DFT results

We ran RPBE//rev-vdW-DF2 on the reaction Ta(N(CH3)2)4(NH2)* → Ta(N(CH3)2)4(NH)* + H* on N-terminated ε-TaN(10-11) (remark: this method puts whole depositions too far uphill) and found that its reaction energy relative to isolated adsorbed species, without coadsorbate interactions is -1.42 eV.
When Ni diffusion by exchange with a vacancy in TiSi2 (Fddd, #70) (on Ti's site, paired with a vacancy of Ti, axes a < b < c) is calculated with optB86b-vdW on r2SCAN geometries (remark: not checked against measurements), the binding energy of the solute–vacancy pair (positive values mean binding) is 0.43 eV.
When one He atom in amorphous HfO2 (at one cell's lowest site, centred 2.31 Å from the nearest atom of the undisturbed glass, closest contact He to O 2.39 Å, at rest) is calculated with r2SCAN+rVV10 (remark: a learned potential made the glass), the maximum guest harmonic frequency in the frozen-host approximation is 440 cm^-1, the 2nd largest harmonic wavenumber of the guest species with the host immobilized is 230 cm^-1 and the ω_harm of the guest (3rd highest mode, fixed host) is 110 cm^-1.
When an O atom (bonded to 1 In, 1 Ga and 1 Zn; to 1 In and 2 Zn without the defect; 1.80 Å from the defect) at an O vacancy (charge +2; the missing O was bonded to 2 Ga and 1 Zn; nearest metals Ga at 1.8 Å, Zn at 2.0 Å, Ga at 2.7 Å, Zn at 3.0 Å and Zn at 3.5 Å) in amorphous In-Ga-Zn-O (In:Ga:Zn = 1:3:6) is calculated with HSE06 on r2SCAN geometries (remark: such values missed their lab check; a learned potential made the glass; includes a lasting rearrangement of the glass), the ¹⁷O NMR quadrupolar coupling parameter C_Q is 6.04 MHz.
When the reaction CH3OH* → CH3O* + H* on Mo(110) precovered with 2.3 (Cp) per nm² (1.75 nm² cell) is calculated with harmonic transition-state theory on optB88-vdW//rev-vdW-DF2 (remark: the same calculation in rev-vdW-DF2 missed its lab check on clean surfaces' barriers; the barrier may be too high, as the path starts above the reactants' lowest state; any barrier to entering the layer is left out), the base-10 logarithm of the reaction probability per incident gas molecule at 300 °C, if not blocked by the layer is -0.1.
When an In atom (bonded to 5 O; 3.94 Å from the defect) at interstitial H (charge +1; as a hydroxyl; nearest metals Ga at 2.4 Å, Ga at 2.6 Å, Zn at 2.6 Å, Zn at 2.9 Å and Ga at 3.0 Å) in low-density amorphous structure of InGaZnO4 at 5.53 grams per cubic centimetre is calculated with r2SCAN (remark: such values missed their lab check, which had only other elements; a learned potential made the glass), the ¹¹⁵In C_Q is 221 MHz and the asymmetry parameter η of the electric field gradient tensor is 0.53.
When InPt2Sr2 (C2/c, #15) (r2SCAN structure, axes b < c < a) is calculated with HSE06 + Boltzmann transport with a constant mean free path (remark: not checked against measurements), the three-axis average of the transverse orbital MR at a field-mean free path product of 100 T nm is 3.2 %, the three-axis average of the transverse orbital MR at a field-mean free path product of 1000 T nm is 66 %, the longitudinal orbital magnetoresistance Δρ/ρ at Bℓ = 100 T nm, averaged over three axes is 1.5 % and the longitudinal orbital magnetoresistance Δρ/ρ at Bℓ = 1000 T nm, averaged over three axes is 31 %.
When solid Y(C2H12B2N)3(thf) (C2H12B2N has SMILES [BH3-][N+]([BH3-])(C)C) (molecular crystal, space group Pca21, 8 formula units per primitive cell) is calculated with rev-vdW-DF2 (remark: this method missed its lab check on differences between like compounds; this functional's sublimation energies depend on the pseudopotentials), the static-lattice sublimation energy is 141.7 kJ mol⁻¹, the ΔH_sub(298 K) estimated as ΔE_static − 2RT is 136.7 kJ mol⁻¹, the negative of the intermolecular lattice energy is 147.8 kJ mol⁻¹ and the molecular relaxation energy (gas-phase minimum minus isolated molecule at its crystal geometry) is -6.1 kJ mol⁻¹.
We ran r2SCAN+rVV10 on the removal of one surface atom as SiO(g) on slab of Si0.5Ge0.5(100)-(2×1) with each dimer atom's dangling bond saturated by one Cl and a further 13.1 O atoms adsorbed per nm² (1.23 nm² cell) (remark: not checked against measurements; a rebuilt layer, which a real surface needn't reach; an upper bound; one random arrangement of the alloy) and found that its minimum removal energy over the sites sampled, any ligands coming from the surface is 5.05 eV.
When the reaction O-H* + HfCl4 → O-HfCl3* + HCl on a-Ta2O5 with a surface OH coverage of 4.7 per nm² (1.27 nm² cell) is calculated with r2SCAN+rVV10 (remark: one patch of a glass that a learned potential made; the slab has a lower form), the dTS(H–Cl) of the bond formed in the reaction is 1.44 angstrom, the dTS(Hf–O) of the bond formed in the reaction is 2.04 angstrom, the O–H separation at the saddle point for the bond that breaks is 1.37 angstrom, the Hf–Cl separation at the saddle point for the bond that breaks is 2.89 angstrom, the lower bound on the magnitude of the imaginary vibrational frequency at the transition state is 369 cm^-1 and the zero-point energy correction to the transition-state energy relative to the separated reactants is -0.10 eV.
We ran HSE06 + transition-state theory with r2SCAN prefactors on interstitial H in amorphous In-Ga oxide (In:Ga = 1:5) (180-atom sample no. 1) (remark: a learned potential made the glass; the activation energy is too high, to judge by measurements) and found that its log10 D_eff [cm²/s] (T = 100 °C, EF = CBM, trapping at q = -1) is -20.4, its log10 D_eff [cm²/s] (T = 200 °C, EF = CBM, trapping at q = -1) is -16.4, its log10 D_eff [cm²/s] (T = 300 °C, EF = CBM, trapping at q = -1) is -13.7 and its log10 D_eff [cm²/s] (T = 400 °C, EF = CBM, trapping at q = -1) is -11.9.
We ran ωB97M-V//ωB97X-D3(BJ) on the gas-phase reaction RuCp2 + SiF(OSiH3)3 → RuCpF + Si(OSiH3)3(cyclo[CHCHCHCHCH]) (second reactant: a molecular model of a fluoride; surface modeled: silica) (remark: not checked against measurements) and found that its 298 K reaction enthalpy is 372.8 kJ mol⁻¹, its reaction free energy ΔG at 100 °C and 1 bar is 355.2 kJ mol⁻¹, its reaction free energy ΔG at 200 °C and 1 bar is 350.7 kJ mol⁻¹, its reaction free energy ΔG at 300 °C and 1 bar is 346.2 kJ mol⁻¹ and its reaction free energy ΔG at 400 °C and 1 bar is 341.7 kJ mol⁻¹.
When Ge on Si's site next to N on O's site in alpha-quartz SiO2 (P3221) (charge +1, spin 1, about C1 symmetry, nucleus: Si with 3 O at 1.58 Å and 1 N at 1.81 Å, 1.81 Å from the atom with the most spin) is calculated with HSE06 (remark: the isotropic part lacks core polarization), the isotropic HFCC of ²⁹Si is 19.9 MHz and the anisotropic ²⁹Si hyperfine constant b (A∥ = a + 2b) is -0.54 MHz.
We ran PBEsol + Boltzmann transport with a constant mean free path on cubic Sn3Y (r2SCAN structure) (remark: the same calculation in r2SCAN missed its lab check; the mean Hall coefficient's sign depends on the scattering that is assumed) and found that its normal Hall coefficient at 295 K (low field, negative for n-type conduction) is 0.203 ×10⁻¹⁰ m³/C.
We ran HSE06-D3(BJ)//r2SCAN+rVV10 on the reaction Zr(CH3)* + 3 F* → Zr vacancy + ZrF3(CH3)(g) at a top Zr atom (originally bonded to already come out onto the surface, 6.4 Å from its site, and has 6 F) on fluorinated monoclinic ZrO2(-111), with 18.0 F per nm² (in a rebuilt form of the surface, 1.33 nm² cell) (remark: not checked against measurements; includes a rearrangement of the surface; the surface has many rebuilt forms, and lower ones may exist; the surface is metastable, as it has a lower form) and found that its ΔE_des of the etch product is 2.20 eV.
When the reaction Si-N + H2O → Si-OH + H-N of one molecule with one Si-N bond in amorphous Si40O40N18C10H14 cell representing SiOCN with 11 at.% H (at one 1.73 Å bond picked as typical, with the attacked Si bonded to 2 O, 1 N and 1 C, and the leaving N to 3 Si at angles of 116° and 118° to the bond) is calculated with r2SCAN+rVV10 (remark: this method missed its lab check on reaction energies; the glass is a bond-switching model; the attacked bond doesn't fully break), the reaction Gibbs energy at 25 °C and 1 bar partial pressure of each gas is 1.45 eV, the reaction Gibbs energy at 400 °C and 1 bar partial pressure of each gas is 2.11 eV and the reaction Gibbs energy at 900 °C and 1 bar partial pressure of each gas is 2.94 eV.
We ran transition-state theory on optB88-vdW//r2SCAN+rVV10 on the reaction MoF6 → MoF5* + F* (opening one of the surface's Si-N bonds) on amorphous Si3N4 functionalized with fluorine at 4.3 atoms/nm² and NH at 4.3 groups/nm² (1.16 nm² cell, gas at 10 Pa) (remark: r2SCAN+rVV10 missed its lab check on sticking probabilities; a higher saddle may lie on the way; its edge-sharing tetrahedra may be unusually reactive; no saddle was found; one patch of a glass that a learned potential made; the slab has a lower form) and found that its log10 of the one-way (forward) rate per site in s⁻¹ at 250 °C, with no reverse reaction is 4.2.
When atomic site-swapping disorder in Ta2Si (I4/mcm, #140) (long-range order parameter 0.74, where 1 is ordered and 0 random) is calculated with PBEsol, the typical Si–Si nearest-neighbor distance is 2.50 angstrom, the typical shortest Si–Ta distance for each Si atom is 2.58 angstrom and the typical Ta–Ta nearest-neighbor distance is 2.78 angstrom.
We ran harmonic transition-state theory on rev-vdW-DF2 on the surface step RuH(PF3)(ads) → RuH(ads) + PF3(ads) on CsCl-structured RuSi(110) with mixed Ru/Si termination (remark: this method missed its lab check on barriers) and found that its decadic logarithm of the forward rate coefficient in s⁻¹ at 200 °C is 0.9, its decadic logarithm of the forward rate coefficient in s⁻¹ at 300 °C is 2.9, its decadic logarithm of the forward rate coefficient in s⁻¹ at 400 °C is 4.3 and its lg(k_rev/s⁻¹) at 300 °C, site-normalised, unit coverages is 5.9.
When the aqueous cleavage of the Si-O bond of Si-OH at a corner of the cage Si4O6, whose other corners bear H (a cluster model of SiO2) by HF (3 further explicit waters, etchant at 1 mol/L, associative path) is calculated with PBE0-D3(BJ)/SMD//B3LYP-D4 (remark: this method missed its lab check), the ΔG(separated reactants → reactant complex) at 25 °C is 19.2 kJ mol⁻¹, the relative Gibbs energy of TS1 (Si-F formation, 25 °C, separated reactants taken as zero) is 43.8 kJ mol⁻¹, the free-energy difference at 25 °C (first intermediate, an adduct, minus separated reactants) is 26.0 kJ mol⁻¹, the Gibbs free energy of the second transition state (H transfer) relative to the separated reactants at 25 °C is 26.7 kJ mol⁻¹, the Gibbs free energy change from the separated reactants to the second intermediate, an adduct, at 25 °C is 19.7 kJ mol⁻¹ and the free energy of the Si–O bond-forming transition state TS3 relative to the isolated reactants at 25 °C is 39.5 kJ mol⁻¹.
When the gas-phase dissociation CuF(OH) → CuF + OH is calculated with r2SCAN-D4//ωB97X-D3(BJ) (remark: not checked against measurements; the double hybrid and the other functionals disagree), the energy required to break the bond at T = 0 K is 3.32 eV.
We ran r2SCAN on an O atom (bonded to 3 In and 1 Zn at 2.02 to 2.20 Å) in amorphous In-Zn-O with In:Zn = 1:1 (defect-free, quenched sample 4) (remark: such values missed their lab check; a learned potential made the glass) and found that its ¹⁷O NMR quadrupolar coupling parameter C_Q is -1.32 MHz and its asymmetry parameter η of the electric field gradient tensor is 0.45.
We ran PBE0-D3(BJ)//ωB97X-D3(BJ) on the unimolecular decomposition of PF5(g) to PF4(g) and F(g) (remark: not checked against measurements) and found that its energy required to break the bond at T = 0 K is 5.36 eV.
When a Zn atom (bonded to 4 O; 3.69 Å from the defect) at an O vacancy (charge 0; the missing O was bonded to 1 In, 1 Ga and 2 Zn; nearest metals Zn at 1.6 Å, Ga at 1.8 Å, Zn at 1.8 Å, In at 2.9 Å and Zn at 3.4 Å) in amorphous In-Ga-Zn-O (In:Ga:Zn = 2:1:2) is calculated with r2SCAN (remark: such values missed their lab check; a learned potential made the glass; the sign means little, as η is near 1), the ⁶⁷Zn C_Q is -27.5 MHz and the asymmetry parameter η of the electric field gradient tensor is 0.94.